Calculated properties

At the PBEsol ΔSCF on r2SCAN+rVV10 geometries level, a C atom (bonded to 3 H and C; 2.5 Å above the adsorbate-free surface's top heavy atom) of intact adsorbed acetone on bare C54-TiSi2(001) (coverage 0.64 per nm²) (remark: not checked against measurements; the thin slab distorts; the surface is metastable, as it has a lower form) shows a core-level C 1s binding-energy shift (relative to C bonded to 3 H and C in gaseous acetone, after adding the adsorbate-free surface's work function) of -2.05 eV.
According to rev-vdW-DF2//r2SCAN+rVV10, the reaction OH* + AcOH → OAc* + H2O (AcOH = acetic acid) on Cu2O(100) with a bridging OH density of 5.6 nm⁻², as a model of the native oxide on Cu (1.43 nm² supercell) (remark: r2SCAN+rVV10 missed its lab check on barriers) has an activation barrier (from the adsorbed state) of 0.49 eV and a transition-state energy (relative to the separated reactants) of -0.30 eV.
According to r²SCAN, an O atom (bonded to 3 In and 1 Zn; 2.69 Å from the defect) at an O vacancy (charge +2; the missing O was bonded to 3 In and 2 Zn; nearest metals Zn at 2.2 Å, In at 2.4 Å, In at 2.4 Å, Zn at 2.4 Å and In at 2.6 Å) in In-Zn-O in the amorphous phase (In:Zn at. ratio 1:2) (remark: such values missed their lab check; a learned potential made the glass) has a quadrupole coupling C_Q of ¹⁷O of 1.55 MHz and a field-gradient asymmetry η of 0.74.
At the rev-vdW-DF2//r2SCAN+rVV10 level, the etch step (*N)Si(OH)3 + HF(g) → *NH + SiF(OH)3(g) (HF breaking the last Si-N back bond; once the site has reacted with 2 H2O) on beta-Si3N4 (0001) surface bearing 6.0 NH2 and 6.0 NH per nm² (1.50 nm² surface cell) (remark: r2SCAN+rVV10 missed its lab check on barriers; a higher saddle may lie on the way; a lower path may exist) shows an activation barrier (from the adsorbed state) of 1.33 eV, a transition-state energy (relative to the separated reactants) of 0.41 eV and a reverse barrier (from the adsorbed products) of 2.10 eV.
At the r2SCAN ΔSCF on HSE06 geometries level, an N atom (bonded to 2 Si at 1.62 Å with an angle of 128°; 3.5 Å from the defect's centre; 3.7 Å into the amorphous Si3N4 from the interface) at an N vacancy (charge -1; 5.8 Å into the amorphous Si3N4 from the interface) in a stack of layer of SiO2 on top of Si3N4 (remark: atoms' shifts narrowly missed their lab check; one small model of the interface) shows a core-level N 1s binding-energy shift (relative to the same atom without the defect) of -2.71 eV.
According to HSE06-D3(BJ)//r2SCAN+rVV10, the reaction O-H* + Mo(PhEt)2 → O-Mo(PhEt)(PhEt·H)* (Mo(PhEt)2 = bis(ethylbenzene)molybdenum) at a full inhibitor layer of ethanol (bound by EtOH + OH* → C2H5O* + H2O; 5.4 per nm²) on a-Al2O3 (7.2 OH/nm²) (1.11 nm² supercell) (remark: not checked against measurements; a spectator ligand has slipped on or left its metal; one patch of a glass that a learned potential made; the slab has a lower form) has a reaction energy (from the separated reactants to the adsorbed products) of 2.74 eV.
According to r2SCAN ΔSCF on r2SCAN+rVV10 geometries, a C atom (bonded to H, 2 N and Y; one of 3 alike) of gaseous tris(N,N'-diisopropylformamidinato)yttrium (Y(iPr-fmd)3) (isolated molecule) (remark: its lab check passed, but lacked some of these elements) has a core-level C 1s binding energy (from the vacuum level, calibrated to one measured line) of 291.43 eV, a core-level C 1s binding-energy shift (relative to C bonded to 4 H in gaseous CH4) of 0.59 eV, an initial-state part of the C 1s shift (relative to C bonded to 4 H in gaseous CH4) of 2.15 eV and a final-state (screening) part of the C 1s shift (relative to C bonded to 4 H in gaseous CH4) of -1.56 eV.
According to PBEsol ΔSCF on r2SCAN+rVV10 geometries, an S atom (bonded to H and C, and to Ni of the surface) of intact adsorbed MeSH on bare NiAl(110) (coverage 1.08 per nm²) (remark: not checked against measurements) has a core-level S 2p3/2 binding-energy shift (relative to S bonded to H and C in gaseous MeSH, after adding the adsorbate-free surface's work function) of -0.94 eV.
According to scalar-relativistic Hartree-Fock, an isolated pair of neutral Ga and Hf atoms (lowest electronic state found, spin-unrestricted) (remark: unlike r2SCAN's) has a net number of unpaired spins (2 Å apart) of 5 and a net number of unpaired spins (2.2 Å apart) of 5.
At the r2SCAN+rVV10 level, the band of the C-H stretch of CH bonded to two C and Hf (5 modes per cell) at the reacting site after the step O-Hf(C5H5)(NMe2)2* → O-HfH(C5H5)(NMe2)* + MeN=CH2 (earlier: HfCp(NMe2)3 binds at O-H and loses NMe2 as HNMe2) on α-cristobalite SiO2(101) with 4.9 single silanols per nm² (1.6 nm² cell) (remark: the product may have lower forms) shows a mean length of the stretching bonds of 1.081 Å and a Cartesian force constant between the bond's two atoms (along the bond) of 33.8 eV/Å².
At the r2SCAN on r2SCAN+rVV10 geometries level, 2H-MoSe2 (P63/mmc) with V on 2% of the Mo sites (3.2×10²⁰ cm⁻³) (bulk layered crystal, periodic array of neutral dopants, at the undoped r2SCAN+rVV10 lattice, no spin-orbit coupling) (remark: not checked against measurements) shows a number of free holes per dopant of 1.
At the r2SCAN + T-matrix and Boltzmann transport level, the point defect Ni_i in wurtzite gallium mononitride (charge state +2, 2 unpaired electrons, free-carrier scattering neglected, defect concentration 1 × 10²⁰ cm⁻³, directionally averaged) (remark: this method missed its lab check on dopants that give free carriers; the defect's scattering is probably a little low; leaves out scattering by the defect's spin or reorientation) shows a lattice thermal conductivity at 200 K of 181 W/(m K), a lattice thermal conductivity at 400 K of 91.1 W/(m K) and a lattice thermal conductivity at 600 K of 64.4 W/(m K).
According to TASK, a Si dangling bond (backed by three Si) near the interface of Al-doped HfO2/SiO2 on Si(001) (0.7 Å into the Si from interface 4, the lower (001) face of Si against SiO2) (remark: one site in one model; the same calculation in HSE06 failed its lab check) has a transition level above valence band of Si (0/-1) of 0.85 eV.
At the PBE0-D3(BJ) on r2SCAN+rVV10 geometries level, the reaction Si-CH3 + NH3 → Si-NH2 + CH4 of one molecule with one Si-CH3 bond in p-OSG (SiCOH) with 2 CH3 per 3 Si (cell composition Si27C18O45H54) (for one representative 1.84 Å Si–C bond, attacked Si coordinated by 3 O and 1 C, leaving C by 3 H and 1 Si, at 109°, 111° and 112° to the breaking bond) (remark: barely checked against measurements; the glass is a bond-switching model; probably about 0.2 eV too low, to judge by coupled cluster on molecules) shows a transition-state energy (relative to the free gas and the empty glass) of 2.28 eV and an activation barrier (from the molecule's lowest state beside the bond) of 2.66 eV.
According to transition-state theory with Eckart tunneling on ωB97M-V//ωB97X-D3(BJ), the gas-phase protolysis Rh(CH2CHCHCH2)Cp + HCOOH → Rh(CH2CHCHCH2)(HCOO) + CpH (remark: this method missed its lab check on rates) has a log10 of the reaction probability per collision (100 °C, high-pressure limit) of -21.5, a log10 of the reaction probability per collision (200 °C, high-pressure limit) of -18.2, a log10 of the reaction probability per collision (300 °C, high-pressure limit) of -16.0 and a log10 of the reaction probability per collision (400 °C, high-pressure limit) of -14.4.
According to LDA, HfO2 (Pca2₁) doped with Sn at 6.25% of the cation sublattice (film orientation (001), biaxial strain -2%, alloy model: one Hf30Sn2O64 SQS, domain state: single, tensor axes: 1 = long axis, 3 = P direction from the fluorite reference) (remark: not checked against measurements) has a piezoelectric constant d33,f of a clamped film (along its normal) of -2.30 pm/V.
According to ωB97M-V//ωB97X-D3(BJ), the gas-phase dissociative ionization e⁻ + AlMe2(Me-amd) → AlMe2⁺ + Me-amd + 2 e⁻ (Me-amd: N,N'-dimethylacetamidinato) (remark: not checked against measurements) has a thermochemical threshold energy at 0 K of 11.20 eV.
At the r²SCAN level, an added Al atom (bonded to 6 O at 1.89 to 2.00 Å; 3.0 Å into the monoclinic HfO2(010) from the electrode's outer plane) at Al on Hf's site (3.0 Å into the monoclinic HfO2(010) from the electrode's outer plane) in a stack of monoclinic HfO2(010) film with W(110) top and bottom electrodes and 5.6 × 10¹⁴ cm⁻² of extra oxygen (remark: one small model of the interface) shows a Bader charge of Al (ground state) of 2.60 e and a gain of electrons on the atom with a core hole (in the bands within about 1 eV of the Fermi level) of 0.02.
At the ωB97M-V//r2SCAN+rVV10 with a CCSD(T) cluster correction level, the etch step (*Si)2SiF2 + HF(g) → (*Si)SiF3 + *SiH (HF breaking the Si-Si back bond; once the site has reacted with 1 F2) on Si(100)-(2×1):F with one F on each dimer atom (1.18 nm² surface cell) (remark: r2SCAN+rVV10 missed its lab check on barriers) shows an activation barrier (from the adsorbed state) of 1.76 eV, a transition-state energy (relative to the separated reactants) of 1.44 eV, a reverse barrier of 2.75 eV and an overall barrier (largest rise from any state to a later one) of 1.76 eV.
According to harmonic transition-state theory on RPBE//rev-vdW-DF2, the reaction Me-amd* + H2O* → HMe-amd* + OH* on Ru(10-15) (HMe-amd: N,N'-dimethylacetamidine, Me-amd: N,N'-dimethylacetamidinate) (remark: no saddle, as the path falls straight to the products) has a log10 of the forward rate constant in s⁻¹ (200 °C, per site at unit coverages) of 6.8, a log10 of the forward rate constant in s⁻¹ (300 °C, per site at unit coverages) of 7.5, a log10 of the forward rate constant in s⁻¹ (400 °C, per site at unit coverages) of 8.1 and a log10 of the backward rate constant in s⁻¹ (300 °C, per site at unit coverages) of 8.8.
According to ωB97M-V//ωB97X-D3(BJ), the gas-phase dissociation TaF4Cl⁺ → TaF4 + Cl⁺ (remark: not checked against measurements) has a dissociation energy at 0 K of 5.91 eV.
According to GGA-PBEsol, a single SnTe sheet adopting the SnS crystal structure (biaxially strained by +2%, initialized in a polar state and then relaxed) (remark: not checked against measurements) has a lattice constant along the armchair axis of 4.563 Å, a lattice constant along the zigzag axis of 4.563 Å, a thickness between its outer atomic planes of 3.09 Å, a polar displacement of the metals along the armchair axis of 0.144 Å, an in-plane 2D polarization of 143 pC/m and an effective charge of a metal atom over its polar displacement of 6.4 e.
At the ωB97M-V//ωB97X-D3(BJ) level, the gas-phase dissociative electron attachment e⁻ + CuCp → Cu⁻ + Cp (remark: not checked against measurements) shows a thermochemical threshold energy at 0 K of 1.29 eV.
At the HSE06 level, B-vacancy-assisted migration of B-site Al in c-boron nitride (path: the lowest for long-range travel, charge -3) (remark: not checked against measurements) shows a migration barrier of 3.37 eV.